1. fluorinated wurtzite ZnO(10-10) with 11.9 F/nm², reaction Zn(py)* + pyridine(g) → Zn(py)2* (py = pyridine) at a top Zn atom (originally bonded to 4 F and 1 O), cell area 1.34 nm²: ωB97M-V//r2SCAN+rVV10 (remark: not checked against measurements; a state may be metastable; the surface is metastable, as it has a lower form) ΔE of ligand uptake -1.56 eV
2. β-ZrF4(-111) surface, reaction Zr(C2H5)* + F* + Zn(C2H5)2(g) → Zr(C2H5)2* + ZnF(C2H5)(g) at a top Zr atom (originally bonded to 6 F), cell area 1.80 nm²: r2SCAN+rVV10 (remark: not checked against measurements) ΔE of ligand uptake 1.68 eV